LAK on r²SCAN geometries gives a Zn atom (bonded to 5 O; 2.50 Å from the defect) at interstitial H (charge -1; as a hydroxyl; nearest metals Zn at 2.5 Å, In at 2.7 Å, In at 2.9 Å, Zn at 3.0 Å and In at 3.4 Å) in low-density a-InGaZnO₄ model with ρ = 5.24 g·cm⁻³ (remark: such values missed their lab check; a learned potential made the glass; the structure isn't a minimum in HSE06; it may ionize in a larger cell; metals trap two of the electrons, and in HSE06 such forms are almost never as stable as charge +1) a ⁶⁷Zn quadrupole coupling constant (C_Q) of -18.6 MHz.